DFT (PBEsol) run on LiPbP (P4₂/mmc) finished: lowest zone-centre optic mode frequency (negative when imaginary) = -138.1 1/cm
DFT (PBEsol) run on AlB2-type NbB₂ (P6/mmm), +2% strain applied along the [0001] axis finished: lowest zone-centre optic mode frequency (negative when imaginary) = 419.8 1/cm
DFT (PBE) run on InGaSb2 (R-3m) finished: lowest zone-centre optic mode frequency (negative when imaginary) = 60.91 1/cm
DFT (PBE) run on hcp Co (P6₃/mmc), -1.5% (0001) biaxial strain finished: lowest zone-centre optic mode frequency (negative when imaginary) = 149.5 1/cm